Simulation summary

Q: What does DD-PBE0 on HSE06 geometries give for Au incorporated on the Ga sublattice (Au_Ga) in zinc-blende AsGa (charge 0, spin 1, about C3v symmetry, nucleus: As with 3 Ga at 2.43 to 2.46 Å and 1 Au at 2.53 Å, 2.53 Å from the atom with the most spin, mean of 3 alike) (remark: the ground state is unsure; sensitive to the k-mesh; the isotropic part lacks core polarization)?
A: The ⁷⁵As isotropic hyperfine coupling constant a_iso is 47.2 MHz and the axial component T of the As-75 hyperfine tensor (A∥ = a_iso + 2T) is 36.1 MHz.